Computed values

- Sc$_{2}$AsSbO$_{8}$ (space group #65): DFT (r2SCAN) transverse speed of sound in a polycrystal 4.579 km/s, elastic Debye temperature 677.7 K
- Ag2ZnSnS4 (space group P2): PET-OMat-S (machine-learned potential) transverse speed of sound in a polycrystal 1.683 km/s, elastic Debye temperature 196.2 K
- MnZnF$_{4}$ (manganese zinc fluoride) (space group #15): DFT (r2SCAN) transverse speed of sound in a polycrystal 2.278 km/s, elastic Debye temperature 337.0 K
- Ag2FeCuAs2O8 (space group P-4): DFT (r2SCAN) transverse speed of sound in a polycrystal 2.030 km/s, elastic Debye temperature 281.5 K
- TiRh$_{4}$Zn$_{2}$Ge (titanium rhodium zinc germanide) (space group #107): SevenNet-l3i5 (machine-learned potential) transverse speed of sound in a polycrystal 1.827 km/s, elastic Debye temperature 255.8 K
- InAl$_{3}$AsSb$_{3}$ (space group #25): DFT-PBEsol transverse speed of sound in a polycrystal 2.461 km/s, elastic Debye temperature 266.3 K
- MgCdZn$_{2}$Se$_{2}$S$_{2}$ (space group #8): hybrid DFT (HSE06) transverse speed of sound in a polycrystal 2.297 km/s, elastic Debye temperature 267.3 K
- NiAgIr$_{6}$ intermetallic (space group #123), in the unit cell of PtAgIr$_{6}$: hybrid DFT (HSE06) transverse speed of sound in a polycrystal 2.415 km/s, elastic Debye temperature 330.3 K
- Sr2Ag2MnO2Se2 (space group I4/mmm): DFT (r2SCAN) transverse speed of sound in a polycrystal 2.399 km/s, elastic Debye temperature 299.8 K
- Pt$_{2}$PdFe$_{3}$ intermetallic (space group #156): DFT (r2SCAN) transverse speed of sound in a polycrystal 1.900 km/s, elastic Debye temperature 265.7 K
- NaIn$_{2}$I$_{3}$ (sodium indium iodide) (space group #71): DFT-PBEsol transverse speed of sound in a polycrystal 1.168 km/s, elastic Debye temperature 116.6 K
- La3AgO6 (space group P2/m): DFT-PBEsol transverse speed of sound in a polycrystal 2.619 km/s, elastic Debye temperature 354.0 K
- CaLaGaGe (space group Amm2), on the lattice of CaLaGaSi: DFT (r2SCAN) transverse speed of sound in a polycrystal 2.688 km/s, elastic Debye temperature 299.6 K
- NbCo$_{2}$Ag intermetallic (space group #221): PET-OMat-S (machine-learned potential) transverse speed of sound in a polycrystal 2.312 km/s, elastic Debye temperature 319.6 K
- Fe$_{5}$BSi$_{2}$ (space group #140): DFT-PBEsol transverse speed of sound in a polycrystal 4.107 km/s, elastic Debye temperature 630.5 K
- Yb$_{4}$SiSe$_{3}$ (space group #13): PET-OMat-S (machine-learned potential) transverse speed of sound in a polycrystal 2.183 km/s, elastic Debye temperature 254.4 K
- Ti$_{2}$TaMo$_{5}$ intermetallic (space group #123): MACE-MPA-0 (machine-learned potential) transverse speed of sound in a polycrystal 2.506 km/s, elastic Debye temperature 332.8 K
- HfRuRhIn intermetallic (space group #215): MACE-MPA-0 (machine-learned potential) transverse speed of sound in a polycrystal 2.539 km/s, elastic Debye temperature 329.6 K
- BeCdHgTe3 (space group Cm): DFT (r2SCAN) transverse speed of sound in a polycrystal 1.750 km/s, elastic Debye temperature 186.4 K
- TiW$_{2}$Mo$_{4}$Al intermetallic (space group #160), R3m chemical order, 75% hetero-pairs: EAM (force field) transverse speed of sound in a polycrystal 2.978 km/s, elastic Debye temperature 391.1 K
- Ag$_{2}$CdSnSe$_{4}$ (silver cadmium tin selenide) (space group #40): PET-OMat-S (machine-learned potential) transverse speed of sound in a polycrystal 1.315 km/s, elastic Debye temperature 143.5 K
- InGaAl5Sb7 (space group R3m): DFT (r2SCAN) transverse speed of sound in a polycrystal 2.593 km/s, elastic Debye temperature 275.6 K
- Ni$_{3}$Pt$_{4}$Cu intermetallic (space group #123): DFT (r2SCAN) transverse speed of sound in a polycrystal 2.389 km/s, elastic Debye temperature 336.9 K
- SrIn (space group R-3m), started as CuPt type: HSE12s transverse speed of sound in a polycrystal 1.364 km/s, elastic Debye temperature 136.6 K